Simulation summary

According to r²SCAN, CsF7Pb2Rb2 (No. 12) has an energy separation between the two highest valence bands of 0.44 eV.
At the r²SCAN level, Cs2F6IRb (No. 2) shows an energy separation between the two highest valence bands of 0.00 eV.
According to r²SCAN, P2S8Sr3 (No. 164) has an energy separation between the two highest valence bands of 0.28 eV.
According to r2SCAN+rVV10, ErK2Te4Y (No. 10) has an energy separation between the two highest valence bands of 0.00 eV.
According to r2SCAN+rVV10, CdLiSb (No. 216) has an energy separation between the two highest valence bands of 0.00 eV.
According to r²SCAN, Cs3ErO8P2 (No. 164) has an energy separation between the two highest valence bands of 0.00 eV.
At the r2SCAN+rVV10 level, Sr5In2As6 (Pbam) shows an energy separation between the two highest valence bands of 0.00 eV.
According to r2SCAN+rVV10, Cu2C3N3H5I2 (No. 2) has an energy separation between the two highest valence bands of 0.06 eV.
At the r²SCAN level, LiGa(SO4)2 (C2/m) shows an energy separation between the two highest valence bands of 0.31 eV.
According to r²SCAN, BaCaSc2F10 (I4/mmm) has an energy separation between the two highest valence bands of 0.00 eV.
According to r2SCAN+rVV10, CdCl2I2Rb2 (No. 40) has an energy separation between the two highest valence bands of 0.00 eV.
At the r²SCAN level, LiNbO3 (No. 160) shows an energy separation between the two highest valence bands of 0.24 eV.
According to r²SCAN, InBS2 (R-3m) has an energy separation between the two highest valence bands of 0.04 eV.
At the r²SCAN level, Mg2O6SnZr (No. 146) shows an energy separation between the two highest valence bands of 0.00 eV.
At the r²SCAN level, Co2Ge2NbV (No. 6) shows an energy separation between the two highest valence bands of 0.00 eV.
According to r2SCAN+rVV10, BrCl4Rb (No. 2) has an energy separation between the two highest valence bands of 0.06 eV.
According to r²SCAN, F2Hg3Se2 (No. 199) has an energy separation between the two highest valence bands of 0.03 eV.
At the r²SCAN level, Cs3NpO4(OH)2·3H2O (C2/c) shows an energy separation between the two highest valence bands of 0.00 eV.
According to r2SCAN+rVV10, Cs2S4Zn3 (No. 72) has an energy separation between the two highest valence bands of 0.00 eV.
At the r2SCAN+rVV10 level, Cd2H2Mg2O5 (No. 164) shows an energy separation between the two highest valence bands of 0.00 eV.
According to r2SCAN+rVV10, CsAgYCl5 (C2/c) has an energy separation between the two highest valence bands of 0.10 eV.
According to r²SCAN, Hf2O6Ti (No. 136) has an energy separation between the two highest valence bands of 0.25 eV.
At the r2SCAN+rVV10 level, C7H5Cl2N3 (No. 2) shows an energy separation between the two highest valence bands of 0.01 eV.
According to r2SCAN+rVV10, K3AgSn3Se8 (P4/nbm) has an energy separation between the two highest valence bands of 0.00 eV.
According to r2SCAN+rVV10, LiSnSbCl6 (P312) has an energy separation between the two highest valence bands of 1.70 eV.
According to r2SCAN+rVV10, BaZnOTe (P63mc) has an energy separation between the two highest valence bands of 0.00 eV.
At the r²SCAN level, Bi2MgO6Ti (No. 1) shows an energy separation between the two highest valence bands of 0.14 eV.
According to r2SCAN+rVV10, C12H16MgO8 (No. 14) has an energy separation between the two highest valence bands of 0.00 eV.
At the r2SCAN+rVV10 level, (NH4)(N3O4) (P21/c) shows an energy separation between the two highest valence bands of 0.00 eV.
According to r²SCAN, BaF7Sb (No. 2) has an energy separation between the two highest valence bands of 0.15 eV.
At the r2SCAN+rVV10 level, Ac2Br2MgN2 (No. 139) shows an energy separation between the two highest valence bands of 0.76 eV.
According to r²SCAN, O2Sr (No. 62) has an energy separation between the two highest valence bands of 0.00 eV.